First-principles data

crystal & symmetry & theory & enthalpy of formation [eV per atom] \\
\hline
Pd5Cu2In2 & P4_2/mnm & DFT (r2SCAN) & -0.4 \\
Hf3Be4C5 & R-3m & DFT (PBEsol) & -0.6 \\
ThNiZn12 & Fm-3c & DFT (LDA) & -0.2 \\
As3Se2 & R-3m & r2SCAN+rVV10 & 0.0 \\